Calculated properties

Compound, Case, Functional, Remark, Result
amorphous HfO₂ surface bearing 6.7 OH groups per nm², "reaction HfCl4 → HfCl3* + Cl* at a full inhibitor layer of imidazole (bound by imidazole + OH* → C3H3N2* + H2O; 3.3 per nm²), 1.19 nm² cell, gas at 10 Pa", transition-state theory on rev-vdW-DF2//r2SCAN+rVV10, "not checked against measurements; from a constrained structure, not a true saddle; one patch of a glass that a learned potential made; with estimated vibrations", log10 of the rate constant of the reaction from the adsorbed state in s⁻¹ (250 °C) 4.2
bare TiN(100) surface, "reaction RuCpEt(CO)2 → Ru(C5H5)(CO)2* + Et* (RuCpEt(CO)2 = dicarbonyl(cyclopentadienyl)(ethyl)ruthenium) at a full inhibitor layer of acetylacetone (enol) (bound by Hacac → C5H7O2* + ½ H2; 3.4 per nm²), 1.78 nm² cell, gas at 10 Pa", transition-state theory on optB88-vdW//r2SCAN+rVV10, "not checked against measurements; from a constrained structure, not a true saddle; its electronic state is in doubt; with estimated vibrations", log10 of the rate constant of the reaction from the adsorbed state in s⁻¹ (250 °C) -34.4
bare W(110) surface, "reaction Si2Cl6 → Si2Cl5* + Cl* at a full inhibitor layer of butanethiol (bound by BuSH → C4H9S* + ½ H2; 6.1 per nm²), 1.48 nm² cell, gas at 10 Pa", transition-state theory on optB88-vdW//r2SCAN+rVV10, "not checked against measurements; from a constrained structure, not a true saddle; the inhibitors move aside, over an unknown barrier; with estimated vibrations", log10 of the rate constant of the reaction from the adsorbed state in s⁻¹ (400 °C) -41.7
bare Cu(111) surface, "reaction [C4H11O3Si]H* + Ru(EtCp)2 → [C4H11O3Si]Ru(EtCp)* + EtCpH (Ru(EtCp)2 = bis(ethylcyclopentadienyl)ruthenium) at a full inhibitor layer of butyltrihydroxysilane (bound by Si(nBu)(OH)3 → SiC4H11O3* + ½ H2; 5.4 per nm²), 1.48 nm² cell, gas at 10 Pa", transition-state theory on optB88-vdW//r2SCAN+rVV10, "not checked against measurements; from a constrained structure, not a true saddle; the reference layer relaxed to a lower form; with estimated vibrations", log10 of the rate constant of the reaction from the adsorbed state in s⁻¹ (250 °C) -48.9
"amorphous MoO3 with 4.1 OH per nm² (a model of molybdenum's native oxide), carrying the product of O-H* + MoO2(acac)2 → O-MoO2(acac)* + Hacac", "reaction MoO2(acac)* + H2 → MoHO(OH)(acac)*, 1.46 nm² cell, gas at 10 Pa", transition-state theory on optB88-vdW//r2SCAN+rVV10, not checked against measurements; a structure isn't fully relaxed; one patch of a glass that a learned potential made; the precursor's own reaction is doubtful; with estimated vibrations, log10 of the rate constant of the reaction from the adsorbed state in s⁻¹ (250 °C) -6.6
bare Ru(0001) surface, "reaction Ru(tmm)(CO)3 → C7H5O3Ru* + H* (by C-H scission; Ru(tmm)(CO)3 = tricarbonyl(trimethylenemethane)ruthenium) at a full inhibitor layer of octylphosphonic acid (bound by OctPO3H2 → PC8H18O3* + ½ H2; 5.7 per nm²), 1.57 nm² cell, gas at 10 Pa", transition-state theory on rev-vdW-DF2//r2SCAN+rVV10, "not checked against measurements; an inhibitor lifts off the surface, over an unknown barrier; from a constrained structure, not a true saddle; includes a rearrangement of the surface; the inhibitors move aside, over an unknown barrier; with estimated vibrations", log10 of the rate constant of the reaction from the adsorbed state in s⁻¹ (250 °C) -69.8
"NH₂/NH-terminated amorphous Si₃N₄ (4.3 NH₂/nm², 4.3 NH/nm²)", "reaction Si(NCO)4 → SiC4N4O4* (in which the surface's Si-N bond parts), 1.16 nm² cell, gas at 10 Pa", transition-state theory on rev-vdW-DF2//r2SCAN+rVV10, this method missed its lab check on sticking probabilities; its edge-sharing tetrahedra may be unusually reactive; one patch of a glass that a learned potential made; the adsorbed and transition states count from slightly different forms of the surface; the reference surface relaxed to a lower form; the slab has a lower form; the surface rearranged as it relaxed; with estimated vibrations, log10 of the rate constant of the reaction from the adsorbed state in s⁻¹ (250 °C) 4.6
amorphous SiO₂ surface bearing 4.1 OH groups per nm², "reaction Mo(MeCp)(CO)2(NO) → Mo(MeCp)(CO)(NO)* + CO (Mo(MeCp)(CO)2(NO) = dicarbonyl(methylcyclopentadienyl)(nitrosyl)molybdenum) at a full inhibitor layer of bis(dimethylamino)dimethylsilane (bound by SiMe2(NMe2)2 + H* → SiC4H12N* + C2H7N; 2.1 per nm²), less one molecule per cell,, 1.45 nm² cell, gas at 10 Pa", transition-state theory on HSE06-D3(BJ)//r2SCAN+rVV10, not checked against measurements; one patch of a glass that a learned potential made; the reference layer relaxed to a lower form; the slab has a lower form; with estimated vibrations, log10 of the rate constant of the reaction from the adsorbed state in s⁻¹ (250 °C) -8.1
Si₀.₅Ge₀.₅(100)-2×1 surface with one hydrogen atom bonded to each end of every dimer, "reaction MoO2Cl2 → MoO2Cl2* (in which the surface's Ge-Si bond parts), 1.22 nm² cell, gas at 10 Pa", transition-state theory on optB88-vdW//r2SCAN+rVV10, r2SCAN+rVV10 missed its lab check on sticking probabilities; a spin crossing wasn't calculated; one random arrangement of the alloy; with estimated vibrations, log10 of the rate constant of the reaction from the adsorbed state in s⁻¹ (250 °C) 3.9
clean TiSi₂(001) with the C54 structure, "reaction Hf(MeCp)2Me(OMe) → Hf(MeCp)2Me* + OMe* (Hf(MeCp)2Me(OMe) = methoxo(methyl)bis(methylcyclopentadienyl)hafnium), 1.57 nm² cell, gas at 10 Pa", transition-state theory on rev-vdW-DF2//r2SCAN+rVV10, "this method missed its lab check on sticking probabilities; a lower, reacted state exists; the saddle may be that of another motion; the slab has a lower form", log10 of the rate constant of the reaction from the adsorbed state in s⁻¹ (250 °C) 10.5
"bare cubic TaN(100), distorted", "reaction butanal → C4H7O* + H* (by C-H scission, with the H going to the surface's N), 1.54 nm² cell, gas at 10 Pa", transition-state theory on optB88-vdW//r2SCAN+rVV10, r2SCAN+rVV10 missed its lab check on sticking probabilities; a bond of the adsorbed molecule is much longer than in the gas; its electronic state is in doubt; the ideal slab's distortion is peculiar to this cell, log10 of the rate constant of the reaction from the adsorbed state in s⁻¹ (250 °C) 0.9
a-Si₂N₂O with mixed termination (1.7 NH₂ + 3.4 OH + 3.4 NH per nm²), "reaction N-H* + Hf(MeCp)2Me(OMe) → N-Hf(MeCp)2Me* + MeOH (Hf(MeCp)2Me(OMe) = methoxo(methyl)bis(methylcyclopentadienyl)hafnium), 1.18 nm² cell, gas at 10 Pa", transition-state theory on optB88-vdW//r2SCAN+rVV10, r2SCAN+rVV10 missed its lab check on sticking probabilities; its edge-sharing tetrahedra may be unusually reactive; one patch of a glass that a learned potential made; the slab has a lower form; with estimated vibrations, log10 of the rate constant of the reaction from the adsorbed state in s⁻¹ (250 °C) -1.4